Computed values

Within vdW-DF3-opt2, 4Hc-TaSe2 is found to have a magnetic moment per atom of 0.00 μB per atom.
Within r2SCAN+rVV10, Bi3NbO7 [P-1] is found to have a magnetic moment per atom of 0.00 μB per atom.
Within r2SCAN+rVV10, MgNiBr4 [C2/m] is found to have a magnetic moment per atom of 0.00 μB per atom.
Within r2SCAN+U, MgFeVMo3O14 [P21] is found to have a magnetic moment per atom of 0.00 μB per atom.
Within r2SCAN+U, CuPO3F [P-1] is found to have a magnetic moment per atom of 0.00 μB per atom.
Within r2SCAN+D4, Sc2C [P-3m1] is found to have a magnetic moment per atom of 0.00 μB per atom.
Within r2SCAN+rVV10, Sr(SCN)2 [C2/c] is found to have a magnetic moment per atom of 0.00 μB per atom.
Within r2SCAN+rVV10, Ta3Mo3N4 [P4mm] is found to have a magnetic moment per atom of 0.00 μB per atom.
otavite (CdCO3) [R-3c] was studied in r2SCAN meta-GGA, where its magnetic moment per atom equals 0.00 μB per atom.
Hf2Pt3Zn [P-3m1] was studied in r2SCAN meta-GGA, where its magnetic moment per atom equals 0.00 μB per atom.
Mg3Mo2O7 [Cc] was studied in r2SCAN+U (remark: the magnetic order is undecided), where its magnetic moment per atom equals 0.33 μB per atom.
Within r2SCAN meta-GGA, Sr3Al3Ge2SbO14 [P321] is found to have a magnetic moment per atom of 0.00 μB per atom.